Calculated properties

Q: What does HSE06 on r2SCAN geometries give for a Zn atom (bonded to 4 O; 3.99 Å from the defect) at interstitial H (charge -1; as H on metal; nearest metals Zn at 1.6 Å, In at 1.8 Å, Zn at 2.3 Å, Zn at 3.3 Å and In at 3.4 Å) in amorphous indium-zinc oxide (1:2 In:Zn) (remark: such values missed their lab check; a learned potential made the glass; usually not the lowest form at this charge)?
A: The C_Q(⁶⁷Zn) is 22.1 MHz.

Q: What does LAK on r2SCAN geometries give for a Zn atom (bonded to 3 O and 1 H; to 4 O without the defect; 1.69 Å from the defect) at an O vacancy holding one H (charge +1; as H on metal; the missing O was bonded to 1 Ga and 3 Zn; nearest metals Zn at 1.8 Å, Zn at 1.8 Å, Zn at 2.7 Å, Zn at 2.9 Å and Ga at 2.9 Å) in amorphous In-Ga-Zn oxide (In:Ga:Zn = 1:3:6) (remark: such values missed their lab check; a learned potential made the glass; includes a lasting rearrangement of the glass)?
A: The C_Q(⁶⁷Zn) is -20.6 MHz.

Task: estimate the r2SCAN result for a Zn atom (bonded to 4 O; 3.74 Å from the defect) at an O vacancy with one H 4.0 Å away (charge -1; as H on metal; the missing O was bonded to 2 Ga and 2 Zn; the metals nearest to the vacant site are Ga at 1.3 Å, Zn at 1.8 Å, Zn at 2.1 Å, Zn at 3.2 Å and Zn at 3.4 Å) in amorphous Ga-Zn oxide (Ga:Zn = 1:1) (remark: such values missed their lab check; a learned potential made the glass; metals trap two of the electrons).
Answer: C_Q(⁶⁷Zn) 16.0 MHz and η (EFG) 0.69

Q: What does r2SCAN give for a Zn atom (bonded to 4 O; 3.39 Å from the defect) at an O vacancy holding one H (charge -1; as H on metal; the missing O was bonded to 2 In and 1 Zn; nearest metals Zn at 1.9 Å, In at 2.1 Å, In at 2.2 Å, Zn at 2.6 Å and Zn at 2.9 Å) in amorphous indium-zinc oxide (1:3 In:Zn) (remark: such values missed their lab check; a learned potential made the glass; it may ionize in a larger cell; metals trap two of the electrons, and in HSE06 such forms are almost never as stable as charge +1)?
A: The C_Q(⁶⁷Zn) is 10.7 MHz and the η (EFG) is 0.88.

Q: What does HSE06 on r2SCAN geometries give for a Zn atom (bonded to 4 O; 1.92 Å from the defect) at an O vacancy (charge 0; the missing O was bonded to 2 In and 2 Zn; nearest metals In at 1.7 Å, Zn at 1.9 Å, Zn at 2.1 Å, In at 2.9 Å and Zn at 3.2 Å) in amorphous indium-zinc oxide (1:5 In:Zn) (remark: such values missed their lab check; a learned potential made the glass; it may ionize in a larger cell)?
A: The C_Q(⁶⁷Zn) is 21.8 MHz.

Q: What does LAK on r2SCAN geometries give for a Zn atom (bonded to 4 O at 1.84 to 2.46 Å) in amorphous Ga-Zn oxide (Ga:Zn = 1:5) (defect-free, quenched sample 4) (remark: such values missed their lab check; a learned potential made the glass)?
A: The C_Q(⁶⁷Zn) is 47.9 MHz.

Q: What does LAK on r2SCAN geometries give for a Zn atom (bonded to 4 O at 1.90 to 2.17 Å) in amorphous gallium-zinc oxide (1:2 Ga:Zn) (pristine, quenched model 5) (remark: such values missed their lab check; a learned potential made the glass)?
A: The C_Q(⁶⁷Zn) is -28.5 MHz.

Task: estimate the r2SCAN result for a Zn atom (with a share of the trapped electrons; neighbours O at 1.94, 2.04 and 2.06 Å; nearest metal Zn at 2.44 Å; 4.71 Å from the defect) at interstitial H (charge -1; as a hydroxyl; nearest metals Zn at 2.6 Å, In at 2.6 Å, In at 2.9 Å, In at 2.9 Å and In at 3.0 Å) in amorphous mixed oxide of indium, gallium and zinc in the atomic proportions 2:1:2 (remark: such values missed their lab check; a learned potential made the glass; it may ionize in a larger cell; metals trap two of the electrons, and in HSE06 such forms are almost never as stable as charge +1).
Answer: C_Q(⁶⁷Zn) -16.0 MHz and η (EFG) 0.62